DFT results

- BaMgOPo (P63mc): r2SCAN meta-GGA hole mass (harmonic mean over directions) 0.423 m_e
- Al7As5Sb2 (R3m), at 1.5 GPa: HSE06 hybrid DFT calculated band gap 1.11 eV